Simulation summary

Formula, System, Functional, Remark, Internuclear distance of the nitrogen-tantalum bond [angstrom], Interatomic distance of the N-Si bond (substrate to adsorbate) [angstrom]
clean c-TaN(100) with a distorted structure, "surface N atom (bonded to 2 Ta, and to Si of the adsorbate; 0.9 Å above the adsorbate-free surface's top heavy atom) beside reacted SiH3 (split into SiH (on N and Ta) and 2 × H (on Ta)), coverage 0.65 per nm²", r2SCAN+rVV10, "the thin slab distorts; the surface is metastable, as it has a lower form; other products may be lower", 2.00, 1.77